{"formula": "interstitial Sc in amorphous Si₂N₂O", "case": "charge +1, mean over cells", "xc": "r²SCAN", "remark": "a learned potential made the glass; the guest binds to a flaw of the glass in some cells", "net magnetic moment (spin) before the hop [Bohr magnetons]": 0.0, "distance from Sc to its nearest atom at the start of migration [Å]": 1.95, "network deformation energy of the glass in the initial configuration of the diffusion hop [eV]": 5.62}
{"formula": "one Ne atom on free-standing graphene with a trivacancy", "case": "at the transition state for passing through", "xc": "RPBE-D3(0) on r2SCAN+rVV10 geometries", "remark": "the spin state depends on the k-mesh", "total magnetization [Bohr magnetons]": 0.97}
{"formula": "Ga vacancy near the GaN(0001)/HfO₂ interface", "case": "0.9 Å into the GaN from interface 1, the Ga face, (0001), of GaN against HfO2, at a site bonded to 3 N + 1 O", "xc": "HSE", "remark": "one site in one model; the defect moves or rebonds away from this site", "total spin magnetization in charge state +2 [Bohr magnetons]": 1, "minimum N–N distance across the vacancy (q = +2) [Å]": 1.45, "Hirshfeld spin moment of the N atom carrying the most spin, charge state +2 [Bohr magnetons]": 0.62}
{"formula": "Ga-site W with added H close to the a-HfO₂/a-InGaZnO₄ interface", "case": "1.4 Å into the amorphous InGaZnO4 from interface 1", "xc": "HSE", "remark": "one site in one model", "total spin magnetization in charge state 0 [Bohr magnetons]": 2, "Hirshfeld spin moment of the W atom carrying the most spin, charge state 0 [Bohr magnetons]": 1.54}
{"formula": "Si vacancy defect near the (001) Si/Si₂N₂O interface", "case": "5.0 Å into the Si from interface 2, at a site bonded to 4 Si", "xc": "HSE", "remark": "one site in one model; the carrier is trapped on other atoms nearby", "total spin magnetization in charge state -2 [Bohr magnetons]": 0.00, "minimum Si–Si distance across the vacancy (q = -2) [Å]": 2.41}
{"formula": "N-site Pb substitutional in a freestanding hexagonal BN sheet", "xc": "HSE", "remark": "such sites, shapes and spins missed their lab check", "N_↑ − N_↓ (q = +2) [Bohr magnetons]": 1, "dNN(Pb–B), q = +2 [Å]": 2.61, "Bader charge of Pb for the defect in charge state +2 [e]": 0.76, "N_↑ − N_↓ (q = +1) [Bohr magnetons]": 0.0, "dNN(Pb–B), q = +1 [Å]": 2.36, "Bader charge of Pb for the defect in charge state +1 [e]": 0.60}
{"formula": "an N dangling bond (backed by two Si) with added H near the interface of Si3N4 on the polar faces of GaN", "case": "1.8 Å into the amorphous Si3N4 from interface 2, the N face, (000-1), of GaN against Si3N4", "xc": "HSE", "remark": "one site in one model", "total spin magnetization in charge state 0 [Bohr magnetons]": 0.00}
{"formula": "N-on-O substitutional defect near the amorphous Al₂O₃/amorphous InGaZn₄O₇ heterointerface", "case": "0.3 Å into the amorphous Al2O3 from interface 1, at a site bonded to 1 Al + 1 Ga + 2 Zn", "xc": "HSE", "remark": "one site in one model", "total spin magnetization in charge state +5 [Bohr magnetons]": 0.00, "shortest bond length of the N atom, to O, charge state +5 [Å]": 1.224, "atomic charge of N in the intrinsic atomic orbital basis, charge state +5 [e]": 0.37}
{"formula": "H_i near the Al₂O₃/GaAs(001) interface with As termination", "case": "8.8 Å into the GaAs from interface 1, the upper As-terminated (001) face of GaAs against Al2O3, bonded to 1 As + 1 Ga at charge +1, bonded to 1 Ga at charge -1", "xc": "HSE", "remark": "one site in one model", "total spin magnetization in charge state 0 [Bohr magnetons]": 1, "shortest bond length of the H atom, to Ga, charge state 0 [Å]": 1.671, "atomic charge of H in the intrinsic atomic orbital basis, charge state 0 [e]": -0.07, "Hirshfeld spin moment of the As atom carrying the most spin, charge state 0 [Bohr magnetons]": 0.33}
{"formula": "O-site C with added H close to the a-HfO₂/a-InGaZn₄O₇ interface", "case": "6.2 Å into the amorphous InGaZn4O7 from interface 1", "xc": "HSE", "remark": "one site in one model", "total spin magnetization in charge state +4 [Bohr magnetons]": 1, "Hirshfeld spin moment of the C atom carrying the most spin, charge state +4 [Bohr magnetons]": 0.42}
{"formula": "one He atom on free-standing monolayer 1H-MoS2 with a vacancy of one Mo and all its six S neighbours", "case": "in its physisorption well", "xc": "rev-vdW-DF2 on r2SCAN+rVV10 geometries", "total magnetization [Bohr magnetons]": 6}
{"formula": "carbon on oxygen's site with extra hydrogen near the interface of amorphous SiO₂ on amorphous InGaZnO₄, model 2", "case": "3.7 Å into the amorphous InGaZnO4 from interface 1", "xc": "HSE", "remark": "one site in one model", "total spin magnetization in charge state +1 [Bohr magnetons]": 0.00}
{"formula": "interstitial O near the polar-face SiO₂/4H-SiC interfaces, model 3", "case": "0.3 Å into the 4H-SiC from interface 1, the Si face, (0001), of 4H-SiC against SiO2, bonded to 2 Si at charge 0, bonded to 2 Si at charge -2", "xc": "HSE", "remark": "one site in one model; its depth differs with its charge", "total spin magnetization in charge state -2 [Bohr magnetons]": 0.00, "shortest bond length of the O atom, to Si, charge state -2 [Å]": 1.572, "atomic charge of O in the intrinsic atomic orbital basis, charge state -2 [e]": -0.92}
{"formula": "one S atom on free-standing monolayer 1H-MoS2 with two S vacancies, one in each face and as close as they can be", "case": "at the transition state for passing through", "xc": "rev-vdW-DF2 on r2SCAN+rVV10 geometries", "remark": "bonds of the sheet break open; changing places with one of the sheet's atoms may be far easier", "total magnetization [Bohr magnetons]": 2}
{"formula": "O vacancy plus H close to the interface between monoclinic-phase HfO₂(001) and amorphous SiO₂", "case": "2.0 Å into the amorphous SiO2 from interface 1", "xc": "HSE", "remark": "one site in one model; the passivant doesn't stay bonded at the defect", "total spin magnetization in charge state +2 [Bohr magnetons]": 1, "shortest bond length of the H atom, to O, charge state +2 [Å]": 0.967, "atomic charge of H in the intrinsic atomic orbital basis, charge state +2 [e]": 0.46, "Hirshfeld spin moment of the Si atom carrying the most spin, charge state +2 [Bohr magnetons]": 0.65}
{"formula": "C_O + H near the a-Al₂O₃/bixbyite-In₂O₃(001) interface", "case": "2.5 Å into the bixbyite In2O3 from interface 1", "xc": "HSE", "remark": "one site in one model", "total spin magnetization in charge state +1 [Bohr magnetons]": 0.00}
{"formula": "interstitial H near the SiO₂/Si(001) interface", "case": "0.6 Å into the amorphous SiO2 from interface 1, bonded to 2 Si at charge +1, bonded to 1 Si at charge -1", "xc": "HSE", "remark": "one site in one model; its depth differs with its charge", "total spin magnetization in charge state +1 [Bohr magnetons]": 0.00, "shortest bond length of the H atom, to Si, charge state +1 [Å]": 1.587, "atomic charge of H in the intrinsic atomic orbital basis, charge state +1 [e]": -0.16}
{"formula": "interstitial O near the interface of amorphous HfO2 on amorphous In3GaZn2O8", "case": "1.0 Å into the amorphous HfO2 from interface 1, bonded to 2 Hf + 1 O + 1 Zn at charge +2, bonded to 1 Hf + 1 In + 1 Zn at charge -2", "xc": "HSE", "remark": "one site in one model; the defect moves or rebonds away from this site", "total spin magnetization in charge state +2 [Bohr magnetons]": 0.00, "distance from the O atom to its nearest bonded neighbour, O, charge state +2 [Å]": 1.451, "atomic charge of O in the intrinsic atomic orbital basis, charge state +2 [e]": -0.51}
{"formula": "Hf_Se defect in a free-standing 2H-MoSe₂ monolayer", "xc": "HSE", "remark": "such sites, shapes and spins missed their lab check", "N_↑ − N_↓ (q = -1) [Bohr magnetons]": 1, "dNN(Hf–Mo), q = -1 [Å]": 2.63, "Bader charge of Hf for the defect in charge state -1 [e]": 1.34}
{"formula": "V_O complex with 2 N replacing 2 neighboring O, near the a-HfO₂/a-In₂O₃ interface", "case": "0.0 Å into the amorphous HfO2 from interface 1", "xc": "HSE", "remark": "one site in one model; involves a charge at which two N have bonded as N2 or its anion; its depth differs with its charge", "total spin magnetization in charge state +5 [Bohr magnetons]": 1, "Hirshfeld spin moment of the N atom carrying the most spin, charge state +5 [Bohr magnetons]": 0.39}
{"formula": "N_O defect near the interface of SiO₂ with the polar faces of GaN", "case": "1.3 Å into the amorphous SiO2 from interface 1, the Ga face, (0001), of GaN against SiO2, at a site bonded to 1 Ga + 1 Si", "xc": "HSE", "remark": "one site in one model", "total spin magnetization in charge state 0 [Bohr magnetons]": 1, "shortest bond length of the N atom, to Si, charge state 0 [Å]": 1.738, "atomic charge of N in the intrinsic atomic orbital basis, charge state 0 [e]": -0.71, "Hirshfeld spin moment of the N atom carrying the most spin, charge state 0 [Bohr magnetons]": 0.80}
{"formula": "Ge vacancy defect near the (001) Ge/Al₂O₃ interface", "case": "7.6 Å into the Ge from interface 1, the upper (001) face of Ge against Al2O3, at a site bonded to 4 Ge", "xc": "HSE", "remark": "one site in one model", "total spin magnetization in charge state 0 [Bohr magnetons]": 0.00, "minimum Ge–Ge distance across the vacancy (q = 0) [Å]": 3.13}
{"formula": "interstitial H near the interface of Si₃N₄ on the polar faces of Al₀.₂₅Ga₀.₇₅N", "case": "2.0 Å into the amorphous Si3N4 from interface 2, the N face, (000-1), of Al0.25Ga0.75N against Si3N4, bonded to 1 N at charge +1, bonded to 1 N at charge -1", "xc": "HSE", "remark": "one site in one model; the defect moves or rebonds away from this site; the H stays a proton, with its electrons on the stack's own atoms", "total spin magnetization in charge state 0 [Bohr magnetons]": 1, "shortest bond length of the H atom, to N, charge state 0 [Å]": 1.027, "atomic charge of H in the intrinsic atomic orbital basis, charge state 0 [e]": 0.31, "Hirshfeld spin moment of the Si atom carrying the most spin, charge state 0 [Bohr magnetons]": 0.43}
{"formula": "oxygen vacancy with incorporated nitrogen near the interface between amorphous Hf₀.₅Zr₀.₅O₂ and the amorphous SiO₂ beneath it", "case": "1.2 Å into the amorphous Hf0.5Zr0.5O2 from interface 1", "xc": "HSE", "remark": "one site in one model; the defect moves or rebonds away from this site", "total spin magnetization in charge state +3 [Bohr magnetons]": 2, "shortest bond length of the N atom, to O, charge state +3 [Å]": 1.194, "atomic charge of N in the intrinsic atomic orbital basis, charge state +3 [e]": -0.18, "Hirshfeld spin moment of the N atom carrying the most spin, charge state +3 [Bohr magnetons]": 0.82}